Within r2SCAN+rVV10 shifted to the HSE06 gap, K$_2$PdPo$_2$ (space group Immm) is found to have a direct optical absorption coefficient α at λ = 589 nm of 38 per μm.

Fe$_7$O$_4$(PO$_4$)$_4$ (space group P$\bar{1}$) was studied in r2SCAN+U shifted to the HSE06 gap, where its direct optical absorption coefficient α at λ = 589 nm equals 2.2 per μm.

Within r2SCAN+rVV10 shifted to the HSE06 gap, Rb$_2$Na$_3$CuAs$_2$ (space group P6$_3$/mmc) is found to have a direct optical absorption coefficient α at λ = 589 nm of 7.1 per μm.

LiVSeS (space group P6$_3$mc) was studied in r2SCAN shifted to the HSE06 gap, where its direct optical absorption coefficient α at λ = 589 nm equals 36 per μm.

Within r2SCAN shifted to the HSE06 gap, NaCa$_3$IrO$_6$ (space group R$\bar{3}$c) is found to have a direct optical absorption coefficient α at λ = 589 nm of 8.3 per μm.

CaAu$_2$Br$_8$ (space group I422) was studied in r2SCAN+rVV10 shifted to the HSE06 gap, where its direct optical absorption coefficient α at λ = 589 nm equals 20 per μm.

Within r2SCAN shifted to the HSE06 gap, La$_3$FeWO$_6$S$_3$ (space group P6$_3$/m) is found to have a direct optical absorption coefficient α at λ = 589 nm of 12 per μm.

Within r2SCAN shifted to the HSE06 gap, Y$_2$NpPuO$_8$ (space group Pmmm) is found to have a direct optical absorption coefficient α at λ = 589 nm of 45 per μm.

AuSe2Br6 (space group P-1) was studied in r2SCAN+rVV10 shifted to the HSE06 gap, where its direct optical absorption coefficient α at λ = 589 nm equals 6.2 per μm.

Within r2SCAN shifted to the HSE06 gap, BaMoN$_3$ (space group C2/m) is found to have a direct optical absorption coefficient α at λ = 589 nm of 24 per μm.

TlCuOsCl$_6$ (space group C2) was studied in r2SCAN+rVV10 shifted to the HSE06 gap, where its direct optical absorption coefficient α at λ = 589 nm equals 3.2 per μm.

MgCr$_2$O$_2$(PO$_4$)$_2$ (space group P1) was studied in r2SCAN+U shifted to the HSE06 gap, where its direct optical absorption coefficient α at λ = 589 nm equals 9.9 per μm and its ideal PCE at 0.5 μm absorber thickness (direct transitions only) equals 33.3 %.

Fr$_2$Cu$_2$F$_7$ (space group C2/m) was studied in r2SCAN shifted to the HSE06 gap, where its direct optical absorption coefficient α at λ = 589 nm equals 5.8 per μm.

Within r2SCAN+U shifted to the HSE06 gap, BaFeTeO$_6$ (space group P312) is found to have a direct optical absorption coefficient α at λ = 589 nm of 8.3 per μm.

Within r2SCAN shifted to the HSE06 gap, YTiIrO6 (space group C2/c) is found to have a direct optical absorption coefficient α at λ = 589 nm of 19 per μm.

Na$_2$TlOsBr$_8$ (space group P2/m) was studied in r2SCAN+rVV10 shifted to the HSE06 gap, where its direct optical absorption coefficient α at λ = 589 nm equals 28 per μm.

C$_{16}$H$_8$Cl$_2$N$_2$O$_2$S$_2$ (space group P$\bar{1}$) was studied in r2SCAN+rVV10 shifted to the HSE06 gap, where its direct optical absorption coefficient α at λ = 589 nm equals 13 per μm.

Li$_8$RhO$_6$ (space group R$\bar{3}$) was studied in r2SCAN shifted to the HSE06 gap, where its direct optical absorption coefficient α at λ = 589 nm equals 19 per μm.

Within r2SCAN shifted to the HSE06 gap, BaIrSbO6 (space group P312) is found to have a direct optical absorption coefficient α at λ = 589 nm of 14 per μm.

Within r2SCAN+rVV10 shifted to the HSE06 gap, ScPaBr6 (space group C2/m) is found to have a direct optical absorption coefficient α at λ = 589 nm of 10 per μm.

TlGeICl$_2$ (space group Cm) was studied in r2SCAN+rVV10 shifted to the HSE06 gap, where its direct optical absorption coefficient α at λ = 589 nm equals 8.8 per μm.

Within r2SCAN+rVV10 shifted to the HSE06 gap, CsAt2F (space group P4/mmm) is found to have a direct optical absorption coefficient α at λ = 589 nm of 0.60 per μm and an ideal PCE at 0.5 μm absorber thickness (direct transitions only) of 12.1 %.

Sr$_2$TcO$_3$N (space group Cmcm) was studied in r2SCAN shifted to the HSE06 gap, where its direct optical absorption coefficient α at λ = 589 nm equals 16 per μm.

KAg2F4 (space group C2/c) was studied in r2SCAN shifted to the HSE06 gap, where its direct optical absorption coefficient α at λ = 589 nm equals 22 per μm.